## Si-N bond breaking by F⁻(aq) in SiCN modeled as a Si(OH)3-NHCH3 cluster, associative attack at 1 molar etchant, with 3 more water molecules included explicitly
PBE0-D3(BJ)/SMD//B3LYP-D4 results
remark: this method missed its lab check; ωB97M-V's Si-N barriers are far below those from measured etch rates
overall free-energy barrier ΔG‡ (25 °C, largest climb from the reactants or any earlier minimum): 45.2 kJ mol⁻¹
log₁₀(k_TST/s⁻¹) per bond (25 °C, [etchant] = 1 M): 4.9

## unmodified WO3(001) in the monoclinic phase, ordered monolayer of the thiol C12H10S (R-SH → RS* + H*, R = biphenyl-4-yl, H* on a surface anion), 1.84 molecules/nm², 1 per cell
rev-vdW-DF2 results
remark: this kind of calculation missed its lab check; such tilts were far too large; protons moved, so the layer isn't quite the equation's product
tail tilt angle θ from the surface normal: 64 degrees

## clean copper (111) surface, reaction AlMe3 → AlMe2* + Me* (dissociative adsorption), A = 0.88 nm² per surface cell
r2SCAN+rVV10 results
remark: this method missed its lab check on barriers
activation barrier relative to the adsorbed state: 0.17 eV
ETS relative to separated reactants: -0.93 eV
reverse barrier: 0.19 eV
max(Ej − Ei) over all states i and later states j of the reaction path: 0.17 eV

## low-density a-InGaZnO4 model with ρ = 4.75 g·cm⁻³, Ga atom (neighbours O at 1.92, 1.94, 1.99 and 1.99 Å; H at 1.66 Å; nearest metal Zn at 2.71 Å; 1.66 Å from the defect) at an O vacancy holding one H (charge -1; as H on metal; the missing O was bonded to 1 In, 1 Ga and 2 Zn; nearest metals Zn at 1.7 Å, Ga at 2.0 Å, Zn at 2.3 Å, In at 2.5 Å and Zn at 3.2 Å)
LAK on r2SCAN geometries results
remark: such values missed their lab check; a learned potential made the glass; it may ionize in a larger cell; metals trap two of the electrons, and in HSE06 such forms are almost never as stable as charge +1
⁷¹Ga NMR quadrupolar coupling parameter C_Q: 13.8 MHz
asymmetry parameter of the nuclear quadrupole interaction: 0.34

## HNMe2 adsorbed on TiN(111), with a full layer of O in the places of the next N, coverage 1.08 per nm², intact
rev-vdW-DF2 results
remark: an idealized termination; a bond of the surface opens
shortest bond from adsorbate N to surface Ti: 2.15 angstrom

## vapor-phase elimination of atomic Cl from AsFCl2 to give AsFCl
PBE0-D3(BJ)//ωB97X-D3(BJ) results
remark: not checked against measurements
bond dissociation energy at 0 K: 3.31 eV

## magnesium monoxide (Fm-3m), Mg monovacancy, lowest formation energy configuration for each q
DD-r2SCAN results
remark: not checked against measurements
relaxation volume in charge state -1 with the Fermi level at the valence band maximum: 3.1 Å3
charge-state -1 relaxation volume, Fermi level pinned to the conduction band edge: -7.3 Å3

## ZrO2 in the polar orthorhombic Pca2_1 structure with Gd replacing 12.5% and Ge replacing 6.25% of the cations, charge-balanced by vacancies on 3.12% of the O sites, unstressed, disorder represented by a single Zr26Gd4Ge2O62 quasirandom cell
DFT-LDA results
remark: not checked against measurements; the polar phase is strongly distorted
⟨ε∞⟩: 5.26

## OH-terminated amorphous HfO2 (6.7 OH nm⁻²), reaction [C4H9S]* + HfCp2Me2 → Me* + [C4H9S]Hf(C5H5)2Me (HfCp2Me2 = bis(cyclopentadienyl)dimethylhafnium) at a full inhibitor layer of butanethiol (bound by BuSH + OH* → C4H9S* + H2O; 3.3 per nm²), 1.19 nm² periodic slab, gas held at 10 Pa
transition-state theory on rev-vdW-DF2//r2SCAN+rVV10 results
remark: not checked against measurements; an unconfirmed saddle; one patch of a glass that a learned potential made; the separated products may be too high; with estimated vibrations
log10(net TOF / s⁻¹) at 150 °C, without competing reactions: -11.7
log10(net TOF / s⁻¹) at 250 °C, without competing reactions: -10.0
log10(net TOF / s⁻¹) at 350 °C, without competing reactions: -8.9

## gas-phase reaction Ga(OEt)3 + H2O → Ga(OH)(OEt)2 + EtOH
transition-state theory on r2SCAN-D4//PBE0-D3(BJ) results
remark: not checked against measurements; the saddle lies below the separated products; the reactants first form a complex; the barrier from the reactants' complex may be much higher; at the collision or kT/h limit
log10 k_eff (s⁻¹) per molecule at 100 Pa co-reactant pressure and 200 °C: 7.0

## pre-reactive complex in the gas-phase reaction of MoO2Br2 with C6H5OH to give MoO2(OC6H5)Br and HBr, singlet; second reactant: a molecular model of a phenolic hydroxyl; surface modeled: an oxidised carbon mask, or a resist
ωB97M-V//ωB97X-D3(BJ) results
remark: not checked against measurements
relative enthalpy at 298 K (vs. separated reactants): -32.8 kJ mol⁻¹

## Si self-diffusion along the Σ5 (310)[001] symmetric tilt grain boundary in diamond-cubic Si, in the 0 charge state
r2SCAN meta-GGA results
remark: not checked against measurements; not relaxed in its magnetic state
VFE of Si: 2.36 eV

## baddeleyite (zirconium(IV) oxide), O monovacancy, charge +2, on the O site with 3 Zr at 2.05 to 2.16 Å, atom: Zr with 6 O at 2.04 to 2.22 Å, 2.3 Å from the defect
r2SCAN ΔSCF results
remark: such values missed their lab check, which had only other elements
ΔBE(Zr 3d) vs. defect-free bulk: 0.48 eV
initial-state term of ΔEB(Zr 3d) (defective minus perfect crystal): 0.49 eV
core-hole screening component of the zirconium 3d XPS chemical shift vs. the defect-free crystal: -0.01 eV

## wz-ZnO with Al and compensating vacancies on 12.5% and 6.25% of the cation lattice sites, respectively, unstressed, disorder represented by a single Zn39Al6O48 quasirandom cell
DFT-LDA results
remark: not checked against measurements
static dielectric constant in the c-plane, strain-clamped: 8.67
static k value along c at fixed strain: 10.17

## β-Si3N4(0001) with mixed OH/NH termination (6.0 and 6.0 groups per nm², respectively), reaction O-H* + Hf(NMe2)4 → O-Hf(NMe2)3* + HNMe2 (Hf(NMe2)4 = tetrakis(dimethylamido)hafnium) at a full inhibitor layer of bis(dimethylamino)dimethylsilane (bound by SiMe2(NMe2)2 + H* → SiC4H12N* + C2H7N; 2.0 per nm²), 1.50 nm² periodic slab, gas held at 10 Pa
transition-state theory on optB88-vdW//r2SCAN+rVV10 results
remark: not checked against measurements; a higher saddle may lie on the way; from a constrained structure, not a true saddle; the separated products may be too high; the slab has a lower form; with estimated vibrations
log10(net TOF / s⁻¹) at 150 °C, without competing reactions: -21.8
log10(net TOF / s⁻¹) at 250 °C, without competing reactions: -18.2
log10(net TOF / s⁻¹) at 350 °C, without competing reactions: -15.7

## (101) surface of α-cristobalite SiO2 with 4.9 NH2 groups per nm², band of the wag of CH2 bonded to C and N (mixed with the umbrella of CH3 bonded to C; 3 modes per cell) at the reacting site after the step N-H* + Hf(NEtMe)4 → N-Hf(NEtMe)3* + HNEtMe, in-plane cell area of 1.6 nm²
DFT (PBEsol) results
remark: such values missed their lab check in r2SCAN+rVV10; one of several forms of this termination; the product may have lower forms
harmonic freq. (intensity-weighted avg.): 1306 cm^-1